Calculated properties

crystal; space group; system; method; remark; result
amorphous oxide of In and Zn in the atomic ratio 5:1; -; "O atom (bonded to 4 In; 3.05 Å from the defect) at an O vacancy holding two H (charge 0; as two H on metals; the missing O was bonded to 3 In; nearest metals In at 1.8 Å, In at 2.3 Å, In at 2.4 Å, In at 3.1 Å and In at 3.3 Å)"; r²SCAN; "such values missed their lab check; a learned potential made the glass; the sign means little, as η is near 1"; "oxygen-17 quadrupolar coupling C_Q -2.36 MHz; asymmetry parameter of the nuclear quadrupole interaction 0.91"
As-dimer-terminated GaAs(100)-(2×2) with one H per dimer; -; etch step *Ga + *AsH + HF(g) + NH3(g) → *Ga-F + *AsH-H + NH3(g) (HF splitting its H-F bond over Ga and AsH, with NH3 as the proton's relay), 1.28 nm^2 surface supercell; rev-vdW-DF2//r2SCAN+rVV10; not checked against measurements; "coadsorption energy of the two molecules before reaction (negative = bound) -1.02 eV; energy of reaction between the separated reactants and the separated products -0.27 eV; ΔE from separated reactants to adsorbed products, prior to desorption -0.50 eV; desorption energy (E_des) of the gas-phase product 0.22 eV"
the reaction MoHF5* → MoF5* + H* on Mo(110); -; -; harmonic transition-state theory on RPBE//rev-vdW-DF2; the saddle is mainly another motion than the bond's breaking; "log10(kf/s⁻¹) at 200 °C 7.7; log10(kf/s⁻¹) at 300 °C 8.6; log10(kf/s⁻¹) at 400 °C 9.3; log10 kb (s⁻¹ per site, unit coverages) at 300 °C 0.4"
low-cristobalite SiO2(101) (single-silanol coverage: 4.9 nm⁻²); -; "band of the Si-O stretch of O bonded to Hf and Si (mixed with the Hf-O stretch of O bonded to Hf and Si; one mode per cell) at the reacting site before the step O-HfCl3* + MeNH2 → O-HfCl2(NHMe)* + HCl (earlier: HfCl4 binds at O-H and loses Cl as HCl), supercell cross-section 1.6 nm²"; GGA-PBEsol; not checked against measurements; IR intensity per cell with the field normal to the surface 370 km/mol
reaction HfCp2(NH)* + H* → HfCp(NH)* + CpH* on Hf/N-terminated HfN(100); -; -; RPBE//rev-vdW-DF2; "an adsorbate's ring lies on the surface, and has nearly left its metal; the saddle is only one stage's, and another may be higher; the barrier may be far too high, as the path may not begin at the reactant's lowest pose; DFT didn't follow the whole path"; activation energy Ea (reference: reactants adsorbed separately) 1.85 eV
Ti monomer on W(100); -; -; transition-state theory on PBEsol with r2SCAN+rVV10's prefactor; the same calculation in r2SCAN+rVV10 missed its lab check on barriers; "jump rate per path along the easiest diffusion direction at 25 °C 5.5e-07 s⁻¹; jump rate per path along the easiest diffusion direction at 100 °C 0.0037 s⁻¹; jump rate per path along the easiest diffusion direction at 250 °C 84 s⁻¹; jump rate per path along the easiest diffusion direction at 400 °C 22000 s⁻¹"
hydroxylated (-111) surface of monoclinic HfO2 with 2.3 terminal and 2.3 bridging OH groups per nm²; -; "C atom (in C4H12GaN2; bonded to 3 H and N; one of 4 alike) of the adsorbed product of the step O-H* + Ga(NMe2)3 → O-Ga(NMe2)2* + HNMe2, 0.76 nm⁻² coverage"; PBEsol ΔSCF on r2SCAN+rVV10 geometries; "not checked against measurements; the product may have lower forms"; core-level C 1s binding-energy shift (relative to C bonded to 3 H and N in gaseous Ga(NMe2)3) -0.59 eV
beta-Ga2O3; C2/m; Fe on Ga's site next to In on Ga's site, charge 0, spin 5/2, on the Ga site with 6 O at a mean 2.00 Å and the Ga site with 6 O at a mean 2.00 Å, about C1 symmetry, nucleus: Fe with 6 O at 1.94 to 2.12 Å, part of the defect and with the most spin; HSE; -; "∫(ρ↑ − ρ↓) dV over the atom's Voronoi cell 4.306 electrons; atomic s spin population ρs (PAW sphere) 0.012 electrons; integrated p spin density inside the atomic PAW sphere 0.021 electrons; d-orbital spin population in the atom's PAW sphere 4.236 electrons"
Ta(NH)F5* → Ta(NH)F4* + F* on the N-terminated ε-TaN(10-11) surface; -; -; r2SCAN+rVV10//rev-vdW-DF2; the same calculation in rev-vdW-DF2 missed its lab check; activation barrier relative to the adsorbed reactant 0.13 eV
SnO2; P42/mnm; rutile-type structure, in tension along [001], other stresses relaxed; r²SCAN; -; "true stress in tension at 15% strain 30.5 GPa; true stress in tension at 17.5% strain 32.6 GPa; true stress in tension at 20% strain 34.2 GPa"
C-type yttria; -; N–N complex (N_{O}–N_{O}), charge +4, C1 symmetry, local vibrational mode: the only one, mainly a stretch of N-N; r²SCAN; its lab check passed, but had no case like this; ¹⁴N → ¹⁵N isotope shift of the harmonic frequency with both defect N atoms substituted -73.1 cm-1
amorphous Si2N2O with 1.7 NH2, 3.4 OH and 3.4 NH per nm²; -; reaction NH2* + MeOH → OMe* + NH3 (surface group's replacement), slab area 1.18 nm² per cell; r2SCAN+rVV10; "a more strongly bound state lies off this path; one patch of a glass that a learned potential made; the gas binds more strongly elsewhere, from where a barrier would be higher"; "zero-point vibrational energy (ZPVE) correction to the barrier from the adsorbed state -0.11 eV; zero-point correction to the adsorption energy of the unreacted molecule 0.08 eV"